DFT results

1. orthorhombic Ag5Al4 [Immm, #71]: HSE average DOS within approximately ±0.2 eV of the Fermi level 0.275 states/eV per atom
2. orthorhombic Ag3Nb5 [Cmm2, #35], lattice parameters set to W5Ag3 values: MS0 average DOS within approximately ±0.2 eV of the Fermi level 0.735 states/eV per atom